According to DFT (PBE), Si_P in cristobalite-like BPO4 (1 in 5) has a substitution energy of 1.2 eV.
At the r2SCAN meta-GGA level, F_O in pyrite-type HAlO2 (1 in 16) shows a substitution energy of 3.2 eV.
At the r²SCAN+rVV10 level, P_Se (2-fold site) in Sb2Se3 (space group Pnma, No. 62) (1 in 24) (remark: doubtful: it includes the strain energy of another functional's geometry) shows a substitution energy of 1.7 eV.
At the DFT (PBE) level, Bi_Se (site 1 of 3) in a sheet of PdTa2S3Se3 (1 in 9) shows a substitution energy of 1.4 eV.